crystal, symmetry, case, method, remark, me* [mₑ]
Ga2Al2SnO8, "C2/m, no. 12", "+2% biaxial strain in the (100) plane, other dimensions held", GGA-PBEsol, -, 0.30
OsSbSe, "P21/c, no. 14", +1.6% biaxial strain in the (001) plane, GGA-PBEsol, doubtful, 0.60
CsLiPb2Cl6, "P4/mmm, no. 123", -, LAK, -, 0.66
SnZn5S3Se3, "P3m1, no. 156", -, GGA-PBE, -, 0.84
GeSi2N4, "Imma, no. 74", "+1.6% biaxial strain in the (001) plane, other dimensions held", GGA-PBEsol, -, 0.32
GeSiN2O, "Cc, no. 9", -2% uniaxial strain along [010], GLLB-SC, -, 0.44
2H-WSSe, -, -1% biaxial strain in the (0001) plane, GFN1-xTB (tight binding), -, 0.56
MgCdZn2S4, "P3m1, no. 156", -, GGA-PBE, -, 0.18
InAlBN3, "Cmcm, no. 63", -, rev-vdW-DF2, -, 0.31
Cs5RbBr6, "P2/m, no. 10", -0.8% uniaxial strain along [100], PW91, -, 0.33
Sn4S2SeTe, Pm, -1% biaxial strain in the (100) plane, LDA, -, 0.23
montroydite (mercuric oxide), "Pnma, no. 62", -, r²SCAN, -, 1.30